Computed values

Cu₂ZnO₄ (space group R3m, #160), Au_Zn center (6-fold site), 1 out of 4 by GGA-PBEsol → substitution energy E_sub 3.2 eV
Ni3Sn-type Ti₃In, Nb_In center, 1 out of 6 by DFT-LDA (remark: doubtful: it includes the strain energy of another functional's geometry) → substitution energy E_sub 1.4 eV
SnAsTe₃, Pb_As center in a sheet, 1 out of 7 by GGA-PBEsol → substitution energy E_sub -0.4 eV
YPt₂Al₃ (space group P3̄m1, #164), Sn_Al center, 1 out of 27 by optB86b-vdW (remark: doubtful: it includes the strain energy of another functional's geometry) → substitution energy E_sub 1.0 eV